Simulation summary

r²SCAN run on ordered W₀.₇₅Mo₀.₂₅O₃ in Pmmm finished: E_f = -2.2 eV per atom
r²SCAN run on AgAlGeO₄ in I4̄, biaxially strained by +2.4% in the (001) plane finished: theoretical energy band gap = 1.2 eV
PBEsol run on WPtTe₄ in P2/m (remark: doubtful: it includes the strain energy of another functional's geometry) finished: E_f = -0.1 eV per atom
PBEsol+DMFT run on Hf₃Fe₄Al in R3̄m finished: largest screened d-shell local moment in the paramagnetic phase = 0.252 Bohr magnetons, instantaneous d-shell moment (maximum over sites) = 1.656 Bohr magnetons, mass enhancement factor = 1.338
rSCAN run on Pd₇Au in Fm3̄m finished: theoretical energy band gap = 0.0 eV
MACE-MPA-0 (machine-learned potential) run on EuAu₃Ga in I4mm (remark: doubtful: it relaxed to a cell whose proportions differ from the given one's by over 8%) finished: lowest optical-branch frequency at the BZ center (negative for an imaginary mode) = 22.12 1/cm
vdW-DF-cx run on Co3PtCu in R3m, at 2.5 GPa finished: net spin moment = 1.1 μB/atom
r²SCANh run on ZnHfO₃ in R3̄, using the ZnTiO₃ cell parameters finished: theoretical energy band gap = 5.9 eV
PBEsol run on Sc₄CAs₂ in I4/mmm, using the Sc₄CSb₂ cell parameters finished: mean density of states in a window of roughly ±0.2 eV centred on E_F = 0.946 states/eV per atom, G_H = 43.64 GPa, Young's modulus (Voigt–Reuss–Hill average) = 101.6 GPa, elastic stiffness c11 = 147.8 GPa, elastic stiffness c12 = 1.23 GPa, elastic stiffness c13 = 15.21 GPa
MACE-MPA-0 (machine-learned potential) run on Ga₂Al₄N₃As₃ in P3m1 finished: K_0 = 91 GPa
PET-OMat-S (machine-learned potential) run on Pd₂PtCu₅ in Cmmm finished: average volume per atom = 13 Å³/atom
r²SCAN run on W₂Mo₂CrN₅ in P3m1 finished: a-axis length = 2.842 angstrom, c lattice constant = 14.03 angstrom, mass density = 11.54 g/cc, avg. NN distance r_NN = 2.138 angstrom, min. N–1NN distance = 2.065 angstrom, distance from N to its farthest first-shell neighbor = 2.228 angstrom
HSE06 run on ordered CaSrSi₀.₅Ge₀.₅ in P4̄m2, 4.5 GPa finished: theoretical energy band gap = 0.7 eV
BLYP+U run on potassium hexafluorobismuthate(V) in R3̄ (remark: doubtful) finished: hole effective mass m_h* harmonically averaged over directions = 8.742 mₑ
r²SCAN+rVV10 run on Pb₂SeBr₂ in R3̄m finished: hole effective mass m_h* harmonically averaged over directions = 0.535 mₑ
HSE06 run on K₂LiScBr₆ in I4/m, +1.5% biaxial strain in (001), no Poisson relaxation finished: theoretical energy band gap = 4.5 eV
HSE06 run on Hg₂CdTe₃ in I4/mmm finished: mean density of states in a window of roughly ±0.2 eV centred on E_F = 0.391 states/eV per atom
PET-OMat-S (machine-learned potential) run on Co₈NiIr in P3m1 finished: lowest optical-branch frequency at the BZ center (negative for an imaginary mode) = 42.86 1/cm
EAM (force field) run on CoCu₃Al₆ in P3m1, -0.5% [11̄00] uniaxial strain finished: average volume per atom = 16 Å³/atom
vdW-DF-C09 run on SrMoF₆ in R3̄ (remark: doubtful: it includes the strain energy of another functional's geometry) finished: E_f = -3.1 eV per atom
SevenNet-0 (machine-learned potential) run on Ti₄CdC₂As in P6̄m2 finished: K_0 = 122 GPa
MACE-MPA-0 (machine-learned potential) run on LaMnAl₆ in P4/mmm finished: G_H = 39.94 GPa, Young's modulus (Voigt–Reuss–Hill average) = 102.2 GPa, elastic stiffness c11 = 133.5 GPa, elastic stiffness c12 = 35.40 GPa, elastic stiffness c13 = 55.43 GPa, elastic stiffness c33 = 140.0 GPa
HSE06 run on CsGeO₆Cl in P312 finished: theoretical min. direct gap = 4.395 eV
PET-OMat-S (machine-learned potential) run on Pb5Si4C3 in Pm finished: lowest optical-branch frequency at the BZ center (negative for an imaginary mode) = 26.90 1/cm